First-principles data

pristine Co(0001), surface Co atom (bonded to 9 Co, and to Ge of the adsorbate; level with the adsorbate-free surface's top heavy atom) beside the adsorbed product of the step GeH4 → GeH3* + H*, surface coverage 1.19 nm⁻²; r2SCAN ΔSCF on r2SCAN+rVV10 geometries (remark: its lab check passed, but had no case like this; the product may have lower forms; about the mean of a spin-split line); binding energy offset of the cobalt 2p3/2 photoemission peak from the substrate's own peak: -0.09 eV; Co 2p3/2 CLS in the initial-state approximation, relative to the substrate peak: -0.09 eV; final-state term of ΔE_B(Co 2p3/2) relative to the substrate peak: 0.00 eV